crystal, space group, system, functional, result
monoclinic La₄Be₂Al₂O₁₁, C2, -, r²SCAN, shear modulus of elasticity 100 GPa; Young's modulus 253 GPa
cubic Sr₃AsI₃, I4₁32, Sr-site Rb, "r²SCAN, against HSE06's band edges", acceptor ionization energy ΔEA from the valence band edge 0.98 eV; energy separation between the deepest defect level and the nearest band edge 0.98 eV; peak position of the acceptor luminescence band 1.27 eV; classical barrier for nonradiative carrier capture 1.02 eV
Ni5Sb4O15, P3c1, -, HSE06, average volume per atom 11 Å3/atom
orthorhombic ZrZnGa₂₂As₂₄, Imm2, -, r²SCAN, B0 71 GPa
cubic Mo₃Zn₂N, P4₁32, slab: large, r²SCAN, E_ads(C) − E_ads(O) (r2SCAN) 3.22 eV
orthorhombic VNiSi, Pnma, -, r²SCAN, ρ 6.25 g/cc; E_compound − E_competing phases -54 meV per atom; cohesive energy 5.27 eV/atom; density of states at the Fermi energy 0.22 per eV per atom
Ni3P-type Ta₃Ge, -, face: (0 0 1), r²SCAN, {001} Wulff area fraction 2 %
hexagonal VNi₂Be (21-30), P6₃/mmc, without spin polarization, PBEsol, surface energy 2.7 J/m^2
Pt3InSn5, Imm2, (010) surface, r²SCAN+rVV10, workfunction 4.7 eV
hexagonal LiPb₃SiSe₄Cl₃ (11-20), P6₃, -, r²SCAN, surface energy 0.2 J/m^2
orthorhombic Sr₆Ce₂O₉, Cmcm, -, r²SCAN, E_f -3.1 eV/atom
Cd₃Al₂Si₃O₁₂ garnet, -, -, r²SCAN, shear modulus of elasticity 93 GPa; Young's modulus 238 GPa